amorphous In-Zn oxide (In:Zn = 1:3), O atom (bonded to 1 In and 3 Zn; 3.13 Å from the defect) at interstitial H (charge +1; as a hydroxyl; nearest metals Zn at 2.4 Å, Zn at 2.4 Å, Zn at 2.5 Å, Zn at 2.5 Å and In at 3.0 Å) | HSE06 on r2SCAN geometries (remark: such values missed their lab check; a learned potential made the glass; includes a lasting rearrangement of the glass) | ¹⁷O NMR quadrupolar coupling parameter C_Q: -1.46 MHz
a-InGaO (In:Ga = 1:2), O atom (bonded to 3 In and 1 Ga; 2.41 Å from the defect) at an O vacancy holding one H (charge +1; as H on metal; the missing O was bonded to 3 In and 1 Ga; nearest metals Ga at 1.9 Å, In at 2.1 Å, In at 2.3 Å, In at 2.7 Å and In at 3.6 Å) | LAK on r2SCAN geometries (remark: such values missed their lab check; a learned potential made the glass) | ¹⁷O NMR quadrupolar coupling parameter C_Q: -1.60 MHz
low-density a-InGaZnO4 (ρ = 5.24 g/cm³), O atom (bonded to 3 Ga; 2.83 Å from the defect) at an O vacancy with one H 2.5 Å away (charge -1; as H on metal; the missing O was bonded to 1 In and 2 Zn; the metals nearest to the vacant site are Zn at 1.2 Å, In at 1.9 Å, Zn at 2.8 Å, Ga at 3.1 Å and Ga at 3.4 Å) | HSE06 on r2SCAN geometries (remark: such values missed their lab check; a learned potential made the glass; metals trap two of the electrons, and in HSE06 such forms are almost never as stable as charge +1) | ¹⁷O NMR quadrupolar coupling parameter C_Q: 5.66 MHz
a-GaZnO (Ga:Zn = 1:1), O atom (bonded to 1 Ga and 2 Zn; 1.83 Å from the defect) at interstitial H (charge +1; as a hydroxyl; nearest metals Ga at 2.4 Å, Zn at 2.5 Å, Ga at 2.6 Å, Zn at 3.1 Å and Zn at 3.1 Å) | DFT (r2SCAN) (remark: such values missed their lab check; a learned potential made the glass; includes a lasting rearrangement of the glass; the sign means little, as η is near 1) | ¹⁷O NMR quadrupolar coupling parameter C_Q: -3.81 MHz | asymmetry parameter of the nuclear quadrupole interaction: 0.94
amorphous Ga-Zn oxide (Ga:Zn = 2:1), O atom (bonded to 2 Ga and 1 Zn at 1.83 to 1.97 Å), defect-free, quenched sample 7 | r2SCAN with semicore states (remark: such values missed their lab check; a learned potential made the glass) | ¹⁷O NMR quadrupolar coupling parameter C_Q: 5.38 MHz
amorphous In-Ga-Zn-O (In:Ga:Zn = 2:1:2), O atom (bonded to 2 Ga and 1 Zn; 3.88 Å from the defect) at an O vacancy (charge +2; the missing O was bonded to 2 In and 1 Zn; nearest metals In at 1.7 Å, In at 2.4 Å, Zn at 2.8 Å, Ga at 3.1 Å and Zn at 3.5 Å) | DFT (r2SCAN) (remark: such values missed their lab check; a learned potential made the glass) | ¹⁷O NMR quadrupolar coupling parameter C_Q: 4.00 MHz | asymmetry parameter of the nuclear quadrupole interaction: 0.03
amorphous In-Ga-Zn-O (In:Ga:Zn = 3:1:1), O atom (bonded to 2 In, 1 Ga and 1 Zn; to 1 In, 1 Ga and 1 Zn without the defect; 2.50 Å from the defect) at interstitial H (charge -1; as H on metal; nearest metals Ga at 1.8 Å, In at 1.9 Å, Zn at 3.0 Å, In at 3.4 Å and In at 3.4 Å) | DFT (r2SCAN) (remark: such values missed their lab check; a learned potential made the glass; usually not the lowest form at this charge; the sign means little, as η is near 1) | ¹⁷O NMR quadrupolar coupling parameter C_Q: 2.73 MHz | asymmetry parameter of the nuclear quadrupole interaction: 0.94
amorphous In-Ga-Zn oxide (In:Ga:Zn = 2:3:1), O atom (bonded to 1 In and 2 Ga; 2.98 Å from the defect) at an O vacancy (charge 0; the missing O was bonded to 2 In and 2 Ga; nearest metals In at 1.9 Å, Ga at 1.9 Å, Ga at 2.4 Å, In at 2.4 Å and In at 3.6 Å) | DFT (r2SCAN) (remark: such values missed their lab check; a learned potential made the glass) | ¹⁷O NMR quadrupolar coupling parameter C_Q: 5.56 MHz | asymmetry parameter of the nuclear quadrupole interaction: 0.52
amorphous In-Ga-Zn oxide (In:Ga:Zn = 1:3:2), O atom (bonded to 2 In and 2 Zn; 2.92 Å from the defect) at an O vacancy (charge +2; the missing O was bonded to 1 In, 2 Ga and 1 Zn; nearest metals In at 2.0 Å, Ga at 2.3 Å, Zn at 2.4 Å, Ga at 2.4 Å and In at 2.7 Å) | DFT (r2SCAN) (remark: such values missed their lab check; a learned potential made the glass; includes a lasting rearrangement of the glass) | ¹⁷O NMR quadrupolar coupling parameter C_Q: -1.80 MHz | asymmetry parameter of the nuclear quadrupole interaction: 0.17
amorphous In-Ga oxide (In:Ga = 2:1), O atom (bonded to 3 In and 1 Ga; 3.99 Å from the defect) at an O vacancy (charge 0; the missing O was bonded to 3 In; nearest metals In at 1.7 Å, In at 2.0 Å, In at 2.2 Å, In at 3.2 Å and In at 3.3 Å) | LAK on r2SCAN geometries (remark: such values missed their lab check; a learned potential made the glass) | ¹⁷O NMR quadrupolar coupling parameter C_Q: -1.91 MHz